First-principles data

## Al₂Co₂Ni₃ (space group C2/m), (110) facet, film 9.8 angstroms in thickness
MACE-MPA-0 (machine-learned potential) results
γ_surf: 2.23 J m⁻²

## TiW₃ (space group Fm3̄m), (110) facet, film 11.1 angstroms in thickness
EAM (force field) results
γ_surf: 2.17 J m⁻²

## GeSSeSn (space group Pmmn), (100) facet, film 8.0 angstroms in thickness
PET-OMat-S (machine-learned potential) results
γ_surf: 0.18 J m⁻²

## La₄OSn₂ (space group I4/mmm), (100) facet, film 9.6 angstroms in thickness
HSE12s results
remark: doubtful: it includes the strain energy of another functional's geometry
γ_surf: 0.87 J m⁻²

## CuTa2O6 (space group Imm2), (100) surface, 11.3 Å film
PBEsol results
γ_surf: 1.01 J m⁻²

## Co₅FeGa₆ (space group Immm), (001) facet, film 12.0 angstroms in thickness
HISS results
remark: doubtful: it includes the strain energy of another functional's geometry
γ_surf: 2.12 J m⁻²

## Au₄Si (space group C222₁), (110) facet, film 14.0 angstroms in thickness
HSE06 results
remark: doubtful: it includes the strain energy of another functional's geometry
γ_surf: 0.87 J m⁻²

## AuBa₃ (space group Cmcm), (110) facet, film 8.4 angstroms in thickness
TM results
remark: doubtful: it includes the strain energy of another functional's geometry
γ_surf: 0.53 J m⁻²

## SrCoAsO6 (space group P312), (11-20) surface, 9.7 Å film
PBEsol+U results
remark: doubtful: it includes the strain energy of another functional's geometry
γ_surf: 0.86 J m⁻²

## Mn₅Nb₆Ru (space group Immm), (001) facet, film 6.5 angstroms in thickness
PBEsol results
γ_surf: 2.88 J m⁻²

## CrSi (space group P4/nmm), (101) facet, film 10.3 angstroms in thickness
r2SCAN results
γ_surf: 2.82 J m⁻²

## BiMg₈ (space group I4/mmm), (100) facet, film 4.9 angstroms in thickness
LDA results
remark: doubtful: it includes the strain energy of another functional's geometry
γ_surf: 0.81 J m⁻²

## La2PtCuGe4 (space group Amm2), (010) surface, 8.7 Å film
HSE06 results
remark: doubtful: it includes the strain energy of another functional's geometry
γ_surf: 1.18 J m⁻²

## Na₂Se₄TaV (space group P6̄m2), (112̄0) facet, film 6.9 angstroms in thickness
PBEsol results
γ_surf: 0.90 J m⁻²

## BaP₂RhRu (space group I4̄m2), (100) facet, film 5.9 angstroms in thickness
r2SCAN results
γ_surf: 1.46 J m⁻²

## In₅LaRh₆ (space group Cmmm), (010) facet, film 6.8 angstroms in thickness
r2SCAN results
γ_surf: 1.36 J m⁻²

## Ga₆Sr (space group P4/nbm), (101) facet, film 4.8 angstroms in thickness
SevenNet-l3i5 (machine-learned potential) results
remark: doubtful: the cells may differ in a second way, such as a distortion that only some of them made, so their differences needn't come from the stated change
γ_surf: 0.37 J m⁻²

## Al₂LuNi (space group Cmcm), (001) facet, film 13.5 angstroms in thickness
r2SCAN+rVV10 results
γ_surf: 2.17 J m⁻²

## VIr2Al8 (space group Immm), (001) surface, 5.5 Å film
r2SCAN+SOC results
γ_surf: 2.15 J m⁻²

## Mn₃Sn (space group P6₃/mmc), (101̄0) facet, film 13.9 angstroms in thickness
PBEsol results
remark: doubtful
γ_surf: 1.29 J m⁻²

## BaIrZr (space group P4/nmm), (100) facet, film 14.0 angstroms in thickness
HSE06 results
remark: doubtful: it includes the strain energy of another functional's geometry
γ_surf: 1.00 J m⁻²

## Co₂Fe₂Mn (space group Fmmm), (010) facet, film 7.9 angstroms in thickness
MEAM (force field) results
γ_surf: 2.06 J m⁻²

## Ni₃WZn₂ (space group P4/mmm), (110) facet, film 5.6 angstroms in thickness
HSE06 results
remark: doubtful: it includes the strain energy of another functional's geometry
γ_surf: 2.22 J m⁻²

## Ge₄Ni (space group P4/nbm), (101) facet, film 5.7 angstroms in thickness
vdW-DF-C09 results
remark: doubtful: it includes the strain energy of another functional's geometry
γ_surf: 0.96 J m⁻²

## BaTiO3 (space group C2/c), (001) surface, 5.9 Å film
TM results
remark: doubtful: it includes the strain energy of another functional's geometry
γ_surf: 0.61 J m⁻²

## Tl2MnSiSe4 (space group I-42m), (100) surface, 11.9 Å film
r2SCAN results
remark: not the ground state
γ_surf: 0.20 J m⁻²

## SbSeZr (space group Immm), (100) facet, film 7.5 angstroms in thickness
r2SCAN results
γ_surf: 1.11 J m⁻²

## HoAsO4 (space group I41/amd), (110) surface, 5.0 Å film
SevenNet-0 (machine-learned potential) results
γ_surf: 0.82 J m⁻²

## ScZn₂Zr (space group Cmcm), (010) facet, film 4.7 angstroms in thickness
PET-OMAD-S (machine-learned potential) results
γ_surf: 1.46 J m⁻²

## AuBa₂Cu (space group Amm2), (010) facet, film 6.8 angstroms in thickness
PET-OMAD-S (machine-learned potential) results
γ_surf: 0.55 J m⁻²

## Pd5Cu4 (space group I4/mmm), (101) surface, 13.4 Å film
MEAM (force field) results
γ_surf: 1.50 J m⁻²

## Tl2ZrBr6 (space group C2/m), (001) surface, 12.2 Å film
TM results
remark: doubtful: it includes the strain energy of another functional's geometry
γ_surf: 0.08 J m⁻²